Computed values

r²SCAN predicts that Sc$_3$LuO$_6$ (space group I2$_1$2$_1$2$_1$, #24) has a formation energy of -3.8 eV per atom. r2SCAN+rVV10 predicts that MgNi2Bi (space group P4/mmm) has a formation energy of 0.1 eV per atom. r²SCAN predicts that Ca2CuZn2N3 (space group C2/c) (no spin) has a calculated VBM–CBM gap of 1.1 eV. r2SCAN+DMFT at 600 K with a fixed double counting predicts that FeAl3Si2 (space group Pbcn) has a smaller of the magnetic-ion shares of the valence and conduction band edge states in DMFT, taken as 0 when no gap exists or a wide band sets it of 0.00 %. r2SCAN+rVV10 predicts that Cu$_3$As$_2$ (space group C2/m, #12) has a net spin moment of 0.0 μ_B/atom. r²SCAN predicts that La2Fe3O7 (space group P21) has an energy lowering from the trial's own spin structure to the most stable one found, whether collinear or non-collinear of 45.6 meV per magnetic atom, an energy gain of noncollinear order at fixed geometry of 0.0 meV per magnetic atom, an energy lowering from the most stable collinear to a non-collinear spin structure of 0.0 meV per magnetic atom, an energy lowering from the most stable planar or collinear to a non-coplanar spin structure of 0.0 meV per magnetic atom, a ΔE = E(FM) − E(lowest order, noncollinear included) of 179 meV per magnetic atom and a magnetisation μ₀M with spins free to rotate of 0.00 T. r²SCAN gives the (311) surface plane of TcNbTi$_2$ (space group Fm-3m, #225) a surface formation energy of 2.1 J/m2. r²SCAN predicts that the (110) surface plane of Mn$_2$Li$_2$GeO$_5$ (space group Imm2, #44) has a surface formation energy of 0.8 J/m2.